optB86b-vdW on r2SCAN geometries gives Mn hopping between interstitial positions in Ta2AlC (P63/mmc, #194) a magnetic moment of Mn in the lowest-energy state of 1.59 Bohr magnetons. optB86b-vdW on r2SCAN geometries gives the point defect Mn_{Mo} in MoP (P-6m2, #187) a local magnetic moment on Mn of 1.95 Bohr magnetons. PBEsol on r2SCAN geometries predicts that Mn on Al's site in V2AlC (P63/mmc) has a local magnetic moment on Mn of 2.83 Bohr magnetons. PBEsol on r2SCAN geometries gives Mn diffusion via vacancies in Mo2C (Pbcn, #60) (on the Mo site, paired with a V_Mo, axes a < c < b) a magnetic moment of Mn at the transition state of 2.31 Bohr magnetons.